DFT results

LaAlPAs (Cm) was studied in HSE06, where its calculated E_gap equals 0.61 eV.
In5As2P2Sb (P1, triclinic) (P1-ordered, unlike-pair fraction 44%) was studied in r2SCANh, where its calculated E_gap equals 0.72 eV.